DFT results

We ran transition-state theory on optB88-vdW//r2SCAN+rVV10 (no better than guessing on published processes) on the initial uptake of TiBr4 with no inhibitor on bare ruthenium(0001) versus amorphous SiO2, OH coverage 4.1 nm⁻² (precursor gas at 10 Pa) (remark: r2SCAN+rVV10 missed its lab check on sticking probabilities; first steps on ideal surfaces, not a film's selectivity; one patch of a glass that a learned potential made; the reference surface relaxed to a lower form; the slab has a lower form; this approach missed its lab check on selectivity; uptake on Ru(0001) may be too high; uptake on SiO2 is rough) and found that its log10[uptake rate on Ru(0001) / uptake rate on SiO2] at 250 °C is 2.7, its log10[uptake rate on Ru(0001) / uptake rate on SiO2] at 400 °C is 3.1 and its log10[uptake rate on Ru(0001) / uptake rate on SiO2] at 550 °C is 3.4.